When VBaOF4 (space group Fdd2) is calculated with r2SCAN+U, the effective electron mass in the b direction is 19 m_0, the electron m* (∥ c) is 25 m_0 and the effective mass of electrons along the crystallographic a axis is 25 m_0.
We ran r2SCAN+rVV10 on C16H10N2OS (space group P-1) and found that its energy offset between the first and second valence bands is 0.07 eV.
When NpTl5S5 (space group P-1) is calculated with r2SCAN+rVV10, the magnetic moment is 0.00 μB/atom.
We ran r²SCAN on IrLu6O12 (space group R-3) and found that its C11 is 258 GPa, its C12 is 134 GPa, its C13 is 105 GPa, its C33 is 277 GPa, its C44 is 84.2 GPa and its C14 is -9.2 GPa.
When CsGdS2 (space group R-3m) is calculated with r2SCAN+rVV10, the C11 is 84.9 GPa, the C12 is 23.9 GPa, the C13 is 26.7 GPa, the C33 is 90.3 GPa, the C44 is 27.0 GPa and the C14 is 10.4 GPa.
We ran r2SCAN+rVV10 on the Mössbauer hyperfine parameters of 193Ir in IrSrNaCl6 (space group P-31c) and found that its Ir Mössbauer isomer shift with respect to iridium metal is -2.10 mm/s.
We ran r²SCAN on CaPd4Bi (space group F-43m) and found that its 400–700 nm absorption cross section per volume of a sphere in water in the small-particle limit is 18 μm²/μm³ and its 700–1350 nm absorption cross section per volume of a sphere in water in the small-particle limit is 5.6 μm²/μm³.
When Mn(C4H4N2)2(SeCN)2 (space group C2/m) is calculated with r2SCAN+rVV10, the Vzz at the Mn nucleus is -3.54 ×10²¹ V/m², the (Vxx − Vyy)/Vzz at the Mn site is 0.25, the Mn quadrupolar coupling magnitude is 28.2 MHz, the Mn NQR frequency ν_NQR (highest line) is 8.37 MHz, the Vzz at the Se nucleus is 54.4 ×10²¹ V/m² and the (Vxx − Vyy)/Vzz at the Se site is 0.01.